| crystal | space group | system | theory | surface energy [J/m²] |
|---|---|---|---|---|
| orthorhombic HfFeAl | Amm2, no. 38 | (100) face | r2SCAN meta-GGA | 1.94 |
| hexagonal Fe$_{3}$Al$_{2}$Ge | P6$_{3}$/mmc, no. 194 | (11$\bar{2}$2) face | r2SCAN meta-GGA | 1.67 |